Calculated properties

hafnon (HfSiO4), N on the O site, q = -1
functional: r²SCAN
remark: such values missed their lab check, which had only other elements; the frozen core may make Hf's shifts 10 to 20% too large
initial-state Hf 4f binding-energy shift from the perfect crystal (one atom 2.0 Å from the defect's centre): -0.97 eV
initial-state Hf 4f binding-energy shift from the perfect crystal (one atom 2.1 Å from the defect's centre): -0.79 eV